V6O11 [#2]
functional: r²SCAN+U
elastic stiffness constant C44: 86.9 GPa
elastic stiffness constant C55: 98.4 GPa
elastic stiffness constant C66: 106 GPa
elastic stiffness constant C14: -15.6 GPa
elastic stiffness constant C15: -17.2 GPa
elastic stiffness constant C16: -17.2 GPa

YTe [#187]
functional: r²SCAN+rVV10
VLT (10 nm film): 47 %
hyperbolic spectral bandwidth Δ(ħω): 0.00 eV
mean imaginary part of the interband dielectric function from 800 to 2500 nm: 2.4

CaMo6Te8 [R-3]
functional: r²SCAN+rVV10
unscreened Drude plasma frequency ħω_p: 1.10 eV
minimum unscreened ħω_p over polarizations: 0.79 eV
energy of the lowest-lying plasmon: 19.22 eV
solar absorptance of an opaque sample: 60 %
VLT (10 nm film): 29 %
hyperbolic spectral bandwidth Δ(ħω): 0.00 eV

Sr4Ti3NbO12 [Im-3m]
functional: r²SCAN+U
remark: metallic, and in good metals electrons carry most of the heat
ratio of bulk to shear moduli (K/G): 1.64
longitudinal acoustic velocity: 8.02 km s⁻¹
shear sound velocity: 4.65 km s⁻¹
Debye-averaged speed of sound: 5.17 km s⁻¹
Debye temperature: 667 K
glass limit of κ_lat: 1.8 W/m-K

Ta3CoB7 [#63]
functional: r²SCAN
Ta 5d electron count per atom (filled states): 3.9
tantalum 5d band centre (filled states only, Fermi level at zero): -4.75 eV
Co 3d electron count per atom (filled states): 7.8
cobalt 3d band centre (filled states only, Fermi level at zero): -3.01 eV
B 2p electron count per atom (filled states): 2.6
boron 2p band centre (filled states only, Fermi level at zero): -6.54 eV

Na2LiSrBr5 [#36]
functional: r²SCAN + spin-orbit coupling
VB spin splitting: 0.00 meV
valence-band linear Rashba/Dresselhaus spin-splitting coefficient: 0.07 eV Å
energy separation of the spin-split conduction bands: 0.00 meV

Ca8Au2Bi [#12]
functional: r²SCAN
theoretical E_gap: 0.00 eV

C8H2CdCl2O4 [#14]
functional: r²SCAN
E_g (r2SCAN, no SOC): 3.09 eV

Cu4GaAl [#12]
functional: r²SCAN
lightness in the CIE L*a*b* color space: 84
CIE 1976 a* coordinate: 0.00
CIELAB b*: 4
CIE 1976 a,b chroma: 4

Ba4Ir [Cmmm]
functional: r²SCAN+rVV10
avg. Bader charge (Ba): 0.53 e
avg. Bader charge (Ir): -2.11 e

ScCoIrSn [F-43m]
functional: r²SCAN
remark: metallic, and in good metals electrons carry most of the heat
ratio of bulk to shear moduli (K/G): 2.14
longitudinal acoustic velocity: 4.94 km s⁻¹
shear sound velocity: 2.65 km s⁻¹
Debye-averaged speed of sound: 2.96 km s⁻¹
Debye temperature: 349 K
glass limit of κ_lat: 0.90 W/m-K

La2HgS4 [#12]
functional: r²SCAN+rVV10
effective mass of holes at 6° to the a-axis: 1.4 mₑ
b-axis hole effective mass: 2.4 mₑ
hole effective mass at 6° from the normal to the ab plane: 4.8 mₑ